Calculated properties

compound; symmetry; system; functional; remark; result
Pb2ZrTiO6; P4mm; +2.4% biaxial strain in the (001) plane, other dimensions held; LDA; -; calculated smallest direct gap 2.018 eV
GeSn2N4; P21/m; +3% uniaxial strain along [001], other dimensions held; GGA-PBEsol; doubtful: the gap is so narrow that the bands may be inverted; mean electron effective mass 0.10 electron masses
Sr2HfPbO6; P4/mmm; -; SevenNet-0 (machine-learned potential); -; lowest optical phonon at the zone centre (negative if imaginary) -172.9 cm⁻¹
rutile SnO2; P42/mnm; +0.8% uniaxial strain along [001]; GGA-PBEsol; -; lowest optical phonon at the zone centre (negative if imaginary) 105.5 cm⁻¹